Cu2CdGeTe2S2 (Fmm2, no. 42)
functional: r²SCAN + spin-orbit coupling
remark: The undoped crystal's own electrons and holes change the coefficient by 10 μV/K or more up to 10¹⁸ per cm³ at 300 K, up to 10¹⁹ at 600 K and up to 10²⁰ at 900 K, and the second set's often at heavier doping and lower temperature too. Those values, of which some even have their sign reversed, hang on the gap, and on giving electrons and holes the same relaxation time. r2SCAN usually makes a gap too narrow. HSE06 gives these bands a gap of 0.72 eV
Seebeck coefficient at zero doping and 300 K with 1/τ(E) ∝ DOS(E): -311 μV K⁻¹
Seebeck coefficient at zero doping and 600 K with 1/τ(E) ∝ DOS(E): -203 μV K⁻¹
Seebeck coefficient at zero doping and 900 K with 1/τ(E) ∝ DOS(E): -156 μV K⁻¹